Calculated properties

compound & space group & case & method & remark & result \\
\hline
Mg$_3$GeTe$_4$ & I$\bar{4}$2m, tetragonal & - & DFT (PBEsol) & without LO-TO splitting & highest Γ-point phonon frequency 253 cm⁻¹ \\
Ca$_2$PF & Pmmn, orthorhombic & - & GW (G₀W₀@HSE06) & - & theoretical E$_g$ (direct) 2.642 eV \\
Ir$_3$Rh & P4/mmm, tetragonal & - & HSE06 hybrid DFT & - & theoretical band gap 0.00 eV \\
Sc$_2$ZrIn & P4/mmm, tetragonal & -1% biaxial strain parallel to (001) & mBEEF & - & average DOS within approximately ±0.2 eV of the Fermi level 0.877 states/eV per atom; average Fermi velocity 2.993 10⁵ m/s; energy relative to the unstrained structure 1.192 meV per atom; avg. in-plane stress (+ = tension) -0.613 GPa \\
Ag$_3$InSb$_2$ & I4/mmm, tetragonal & - & HSE06 hybrid DFT & - & formation energy per atom 0.14 eV per atom \\
TaMo$_4$ & I4/mmm, tetragonal & - & HSE06 hybrid DFT & - & average DOS within approximately ±0.2 eV of the Fermi level 0.305 states/eV per atom \\
ScAsO4 & P2/c & - & DFT (PBEsol) & without LO-TO splitting & highest Γ-point phonon frequency 780 cm⁻¹ \\
Ta$_6$MoRh & Cmmm, orthorhombic & - & SevenNet-l3i5 (machine-learned potential) & - & mean atomic volume 17.5 Å3/atom \\
ScPd$_2$Sb & I4/mmm, tetragonal & - & mBEEF & doubtful: it relaxed to a cell whose proportions differ from the given one's by over 8% & formation energy per atom -0.96 eV per atom \\
LaRhAsO & P4/nmm, tetragonal & - & DFT-LDA & - & average DOS within approximately ±0.2 eV of the Fermi level 0.497 states/eV per atom \\
AgBSe$_2$ & I$\bar{4}$2d, tetragonal & - & HSE06 hybrid DFT & - & formation energy per atom -0.15 eV per atom \\
Ti$_3$C$_2$N & Immm, orthorhombic & - & HSE06 hybrid DFT & - & theoretical band gap 0.00 eV \\
YScV$_2$O$_8$ & I$\bar{4}$, tetragonal & +0.75% biaxial strain parallel to (001) & r2SCAN meta-GGA & - & a-axis lattice constant 4.979 Å; unit-cell edge length c 10.84 Å; crystallographic density D$_x$ 4.497 g/cc; mean distance to the closest neighbouring atom 1.822 Å; minimum distance from Sc to its nearest neighbors 2.253 Å; longest Sc bond length in the first coordination shell 2.280 Å \\
YMo$_2$Si$_2$C & P4/mmm, tetragonal & - & HSE06 hybrid DFT & - & average DOS within approximately ±0.2 eV of the Fermi level 0.347 states/eV per atom \\
NaAg$_2$GaCl$_6$ & R3, rhombohedral & - & DFT (PBEsol) & - & bulk modulus K 34 GPa \\
C$_2$F$_6$O$_3$ & P$\bar{1}$, triclinic & - & PET-OMat-S+D3(BJ) (machine-learned potential) & - & lowest ω$_{opt}$(Γ) (< 0 if imaginary) 27.88 cm⁻¹ \\
Rb$_4$SSe & P4/mmm, tetragonal & +1% biaxial strain parallel to (001) & WC & without LO-TO splitting & highest Γ-point phonon frequency 153 cm⁻¹ \\
CdPbC$_4$N$_4$S$_4$ & C2, monoclinic & - & SevenNet-l3i5 (machine-learned potential) & - & mean atomic volume 22.8 Å3/atom \\
Y$_2$NBi & P4/nmm, tetragonal & - & r2SCAN+SOC & - & mean atomic volume 23.4 Å3/atom \\
stannite Cu2CdSiTe4 & I-42m & - & DFT-LDA & - & lowest ω$_{opt}$(Γ) (< 0 if imaginary) 45.59 cm⁻¹ \\
Ir$_2$ZnGa & P4/mmm, tetragonal & - & optB86b-vdW & - & theoretical band gap 0.00 eV \\
Ca3CoO6 & C2/m & - & DFT (PBEsol) & - & lowest ω$_{opt}$(Γ) (< 0 if imaginary) 11.11 cm⁻¹ \\
Sr4ZnCd & Cmmm & - & LDA (VWN) & - & average DOS within approximately ±0.4 eV of the Fermi level 0.894 states/eV per atom \\
Zr$_2$VSi$_2$Ge & Cmmm, orthorhombic & - & DFT-LDA & - & average DOS within approximately ±0.2 eV of the Fermi level 0.895 states/eV per atom; spin polarization P close to the Fermi level 1.84 %; maximum site-projected spin moment 0.257 μB \\